Simulation summary

| formula | space group | system | theory | remark | result |
|---|---|---|---|---|---|
| Co$_{6}$Ge$_{6}$Hf | P6/mmm, hexagonal | r2SCAN-relaxed structure | r2SCAN + Boltzmann transport with a constant mean free path | this method missed its lab check; the bands' parts of the mean Hall coefficient nearly cancel, so unequal scattering could change even its sign; so anisotropic that a polycrystal's value can lie far from the mean | ordinary Hall effect (OHE) coefficient in a weak a-axis magnetic field at 295 K (negative for electrons) 0.511 ×10⁻¹⁰ m³/C; low-field ordinary R$_{H}$ (295 K, H ∥ c) 4.82 ×10⁻¹⁰ m³/C; ordinary ⟨R$_{H}$⟩ (295 K, B → 0, orientation average) 1.95 ×10⁻¹⁰ m³/C |
| Ruddlesden-Popper Sr3Zr2O7 | - | (001) film at 0% biaxial strain, space group Cmc21, the ideal Ruddlesden-Popper cell's axes a ≤ b | r2SCAN+rVV10 | this method missed its lab check; r2SCAN+rVV10 missed a lab check of how strain shifts anatase's soft mode | soft-mode frequency ω$_{s}$ in the a direction 134 1/cm; soft TO mode frequency for E ∥ b 134 1/cm; c-axis soft-mode frequency 158 1/cm; soft-mode share of the a-axis lattice permittivity 0.21; Δε$_{soft}$/ε$_{ion}$ along b 0.21; Δε$_{soft}$/ε$_{ion}$ along c 0.14 |
| gaseous TaCl4(NHMe) | - | name: tetrachloro(methylamido)tantalum | ωB97M-V//ωB97X-D3(BJ) | - | Ta 5d character of the added electron's orbital in the geometry-optimised anion 73 %; Cl 3p character of the added electron's orbital in the geometry-optimised anion 16 %; excess-electron MO fraction outside the free atoms' occupied AO shells (optimized anion) 6 %; excess-electron orbital RMS radius (optimised anion) 1.7 Å |
| (101) surface of α-cristobalite SiO$_{2}$ bearing 2.4 trimethylsiloxy and 2.4 OH groups per square nanometer | - | C atom (in C7H6O; bonded to H and 2 C; one of 5 alike) of reacted benzaldehyde (turned into C8H9O (with CH3 from the slab, on Si)), adsorbed at an areal density of 0.61/nm² | HSE06 ΔSCF on r2SCAN+rVV10 geometries | not checked against measurements; one of several forms of this termination; other products may be lower | core-level C 1s binding-energy shift (relative to C bonded to H and 2 C in gaseous benzaldehyde, 1.39 and 1.39 Å from its heavy neighbours) -1.66 eV |
| Br in place of one Si atom in the top plane of the Si-terminated ZrSi2(021) surface | - | axes c < a < b, Br relaxes off the site | r2SCAN+rVV10 on rescaled rev-vdW-DF2 geometries | the same calculation in rev-vdW-DF2 missed its lab check on pure metals | formation energy of substitutional Br on the Si site relative to HBr(g) − 1/2 H$_{2}$(g) and Si(s) -2.13 eV; E$_{seg}$ (vs. equivalent site 5.6 Å deep, negative when this site is preferred) -4.60 eV |
| additional yttrium atom in the amorphous Ta$_{2}$N matrix | - | largest interstitial voids as initial sites, relaxed, arithmetic mean over sites | PBEsol on r2SCAN geometries | the same calculation in r2SCAN missed its lab check; a learned potential made the glass; other atoms move most in some hops; some hops don't start from their lowest state; the glass settled further at some sites; single hops understate the barrier to diffusion | E$_{m}$ of the easiest single hop 2.59 eV; E$_{sol}$(TS) of the lowest-barrier hop, ref. bulk Y 2.59 eV |
| polar orthorhombic (Pca21) ZrO2 with Ba on 3.12% of the cation sites and compensating vacancies on 1.56% of the O sites | - | (001) film at +1% biaxial strain, one quasi-random Zr31BaO63 cell, uniform polarization reversal through the tetragonal structure | DFT (LDA) | the same calculation in r2SCAN+rVV10 missed its lab check; the tetragonal structure is no minimum here, so the path may pass by others; real films switch at far lower fields | intrinsic E$_{c}$ from the steepest slope of the path (forward) 9.1 MV/cm; intrinsic coercive field from the maximum slope of the switching path, backward 3.1 MV/cm |
| aqueous [Co(C2H3N3)(H2O)5]³⁺ | - | octahedral, singlet, ligand bound by 1 ring N, protonated at ring N; ligand, in any protonation state: 1,2,4-triazole | B3LYP-D4/C-PCM with no outer waters | - | O–H bond length for the most positively charged H 0.975 Å; ZPVE 510.4 kJ/mol; CN_Co 6 |
| H(ads) as an atomic adsorbate on Al-terminated Al$_{3}$Ta(110) | - | - | rev-vdW-DF2 | - | shortest H-Al distance (adsorbate H, surface Al) 1.81 Å |
| the aqueous cleavage of the B-O bond of B(OH)2-OSi(OH)3 (a cluster model of borosilicate glass) by H3PO4 | - | 2 further explicit waters, etchant at 1 mol/L, associative path | ωB97M-V/SMD//B3LYP-D4 | this method missed its lab check | electronic energy of the entrance-channel complex relative to the separated-reactant asymptote -51.5 kJ/mol; ΔE‡_el (separated reactants → TS1, B-O bond formation) -27.0 kJ/mol; relative electronic energy of the first intermediate (adduct, separated reactants = 0) -30.2 kJ/mol; relative electronic energy of TS2 (H transfer, separated reactants as zero) -14.6 kJ/mol; ΔE$_{elec}$ of INT2 (adduct) vs. separated reactants -16.6 kJ/mol; electronic energy of TS3 (B-O bond cleavage) relative to the separated reactants -13.9 kJ/mol |
| H* on Rh(111) with 4.0 pre-adsorbed CH$_{3}$C* per nm² | - | 1.01 nm² surface supercell | optB88-vdW//rev-vdW-DF2 | the same calculation in rev-vdW-DF2 missed its lab check on clean surfaces | reaction energy of formation from gaseous H$_{2}$ -0.49 eV; ΔΔE_ads vs. clean surface (positive = weaker binding) -0.03 eV |
| bond scission in CNH$_{2}$* yielding CNH* + H* on Si-terminated HfSi(210) (axes chosen so that b < c < a) | - | - | rev-vdW-DF2 | not checked against measurements | reaction energy E$_{rxn}$, non-interacting separate adsorbates 0.16 eV |
| cubic scandia | - | $\mathrm{Va_{O}}$–$\mathrm{Va_{O}}$ center, charge 0, atom: O with 4 Sc at 2.10 to 2.15 Å, 2.7 Å from the defect | DFT-r2SCAN | leaves out electrons in basins with no nucleus | ground-state Bader charge of O -1.40 e; change in O Bader charge relative to the perfect crystal -0.02 e |
| GaAs (F-43m) with S on 1.56% of the As sites (3.4×10²⁰ cm⁻³) | - | periodic array of neutral dopants, at the undoped r2SCAN lattice, no spin-orbit coupling | LAK on r2SCAN geometries | not checked against measurements | ΔE$_{VBM}$ (doped minus undoped, host cores aligned) -0.035 eV; unfolded weight at the valence band edge E$_{v}$ 98 %; S character at the top of the valence band 0.5 %; energy shift of the bottom of the conduction band on doping, with the cores of the host atoms lined up -0.135 eV; conduction-band-edge spectral weight after doping 76 %; S character of the CBM 3.3 % |
| near-interfacial V_O in an amorphous HfO$_{2}$/InGaZnO$_{4}$ bilayer, both layers amorphous | - | within a-HfO$_{2}$, 5.6 Å beyond interface 2, first shell of 3 Hf | DFT-HSE06 | one site in one model; the defect moves or rebonds away from this site | integrated spin density in charge state +2 0.00 μ_B; shortest Hf–Hf internuclear distance across the vacancy with defect charge q = +2 3.44 Å |
| gas-phase reaction GeH3(NiPr2) → GeH4 + iPrN=CMe2 | - | - | PBE0-D3(BJ) | not checked against measurements | enthalpy of activation, ΔH‡, at T = 298 K for one step 287.2 kJ/mol; entropy of activation at 298 K and 1 bar (one step) -9 J/(mol K) |
| aqueous cleavage of the Si-Sb bond of SiH2(OH)-SbH2 (a cluster model of antimony-doped silicon) by HF2⁻ | - | associative pathway, 3 additional explicit waters, etchant concentration 1 mol/L | PBE0-D3(BJ)/SMD//B3LYP-D4 | this method missed its lab check; the vibrations don't confirm a saddle | Gibbs free energy of the first transition state (Si-F bond formation) relative to the separated reactants at 25 °C 50.3 kJ/mol |
| borophosphosilicate glass (Si$_{28}$B$_{6}$P$_{4}$O$_{75}$, B:P:Si = 3:2:14) | - | reaction P-O + HF → P-F + H-O of one molecule with one P-O bond, one typical site, d(P–O) = 1.57 Å, ∠P–O–Si = 134°, attacked P coordination 4 O, leaving O coordination 1 P + 1 Si | PBE0-D3(BJ) on r2SCAN+rVV10 geometries | barely checked against measurements; the glass is a bond-switching model; other bonds change too; probably about 0.2 eV too low, to judge by coupled cluster on molecules; the highest of 2 saddles; the H passes by way of another atom; a higher saddle may lie on the way | barrier height ΔE‡ relative to the infinitely separated molecule and glass 1.02 eV; E$_{act}$ with respect to the molecule's most favorable state next to the bond 1.54 eV |
| atomic N on the Ru(0001) surface | - | 1.7 N atoms/nm², most stable site | rev-vdW-DF2 | - | maximal displacement magnitude among host atoms 0.09 Å; host-lattice strain energy 0.24 eV |
| a-In–Ga–Zn–O with cation ratio In:Ga:Zn = 5:1:6 | - | Zn atom (neighbours O at 1.90, 1.97, 2.00 and 2.17 Å; nearest metal Zn at 2.95 Å; 4.84 Å from the defect) at an O vacancy (charge +1; the missing O was bonded to 1 In, 1 Ga and 1 Zn; nearest metals Ga at 1.8 Å, Zn at 2.1 Å, In at 2.4 Å, Zn at 3.3 Å and Zn at 3.8 Å) | HSE06 on r2SCAN geometries | not checked against measurements; a learned potential made the glass; it may ionize in a larger cell; the isotropic part lacks core polarization; this form is never the stable one in HSE06 | zinc-67 isotropic hyperfine constant 17.5 MHz; zinc-67 principal hyperfine parameter A of smallest magnitude 16.5 MHz; ⁶⁷Zn hyperfine coupling A$_{yy}$ (intermediate-magnitude principal value) 16.8 MHz; largest-magnitude principal value of the ⁶⁷Zn hyperfine tensor 19.4 MHz |
| diffusion of the O vacancy along the (100) twin boundary in monoclinic HfO2 | - | charge +2 | DFT-HSE06 | not checked against measurements; no finite-size charge correction | migration barrier E$_{m}$, [010] direction 1.00 eV; migration barrier E$_{m}$, [001] direction 0.83 eV; minimum migration barrier over directions, relative to the bulk value -0.01 eV |
| amorphous InGaZnO$_{4}$ quenched at 270 K/ps | - | O atom (bonded to 1 In, 1 Ga and 2 Zn; 3.67 Å from the defect) at an O vacancy (charge 0; the missing O was bonded to 1 In and 2 Zn; nearest metals Zn at 1.7 Å, Zn at 1.7 Å, In at 2.5 Å, Ga at 3.6 Å and Zn at 3.6 Å) | LAK on r2SCAN geometries | such values missed their lab check; a learned potential made the glass | C_Q(¹⁷O) 1.52 MHz |
| layered hexagonal phase of AlN containing calcium at 8.33% and silicon at 8.33% of the cation sites, constrained to stay flat | - | in-plane lattice fixed to that of wurtzite (0001) at -2% biaxial strain, one Al$_{40}$Ca$_{4}$Si$_{4}$N$_{48}$ special quasirandom structure | r2SCAN+rVV10 | not checked against measurements | unit-cell parameter a 3.078 Å; c 4.676 Å |
| Si(111) with an on-top H monolayer (one per top Si) plus an additional 2.6 HF per nm² | - | recoil ejection of H from the surface, 1.15 nm² slab at 0 K, H launched along the outward normal from 1.44 Å below the top atom, 1 bond to substrate Si | DFT-r2SCAN | this method missed its lab check on differences between elements' cohesive energies | unrelaxed binding energy of H (cost of removal as a neutral atom, all atoms fixed) 3.63 eV |